First-principles data

monoclinic ZrO2 in P21/c, Hf on Zr's site next to Nb on Zr's site, charge -1, spin 1, about C1 symmetry, nucleus: O with 3 Zr at 2.14 to 2.22 Å and 1 Nb at 2.27 Å, 2.27 Å from the atom with the most spin by PBEsol on HSE06 geometries => isotropic ¹⁷O hyperfine constant A$_{iso}$ 1.94 MHz, A$_{dip}$(¹⁷O) (A∥ = A$_{iso}$ + 2A_dip) 1.01 MHz, ¹⁷O quadrupole coupling constant -1.33 MHz, net unpaired spin inside the atomic Voronoi polyhedron 0.046 electrons
zircon-type ZrSiO$_4$, complex formed by phosphorus replacing silicon and hydrogen at an interstitial site, charge -1, spin 1/2, about C1 symmetry, nucleus: O with 1 Si at 1.61 Å and 2 Zr at 2.19 to 2.20 Å, 2.2 Å from the atom with the most spin by DD-PBE0 on HSE06 geometries (remark: this charge is never the stable one) => isotropic ¹⁷O hyperfine constant A$_{iso}$ 5.67 MHz, A$_{dip}$(¹⁷O) (A∥ = A$_{iso}$ + 2A_dip) -1.92 MHz, net unpaired spin inside the atomic Voronoi polyhedron 0.041 electrons